At the DFT (r2SCAN) level, a nickel-for-magnesium substitution in MgO (magnesia) (neutral, 2 unpaired electrons) shows a distance between Ni and its 6 nearest O neighbours of 2.11 Å and a Ni–O stretching force constant for the 6 nearest O neighbors of 2.3 eV/Å².